Simulation summary

Q: What does r²SCAN+U give for Zn2VO(PO4)2 in I4cm?
A: The V NQCC (absolute value) is 8.53 MHz, the highest pure quadrupole resonance frequency of vanadium is 1.83 MHz, the main component V_zz of the EFG tensor at P is -2.19 ×10²¹ V/m² and the P-site field-gradient asymmetry parameter is 0.51.

Task: estimate the r²SCAN+U result for rhombohedral Ba₂Nb₃WO₁₂ in R3̄m, no. 166.
Answer: Nb NQCC (absolute value) 36.3 MHz, highest pure quadrupole resonance frequency of niobium 6.05 MHz, main component V_zz of the EFG tensor at W -21.8 ×10²¹ V/m² and W-site field-gradient asymmetry parameter 0.00

Task: estimate the r²SCAN result for tetragonal Sr₂Pd₃InGa₄ in P4̄m2, no. 115.
Answer: In NQCC (absolute value) 96.9 MHz and highest pure quadrupole resonance frequency of indium 16.2 MHz

Q: What does r²SCAN give for IrZnIn4 in I4/mcm?
A: The In NQCC (absolute value) is 201 MHz and the highest pure quadrupole resonance frequency of indium is 32.6 MHz.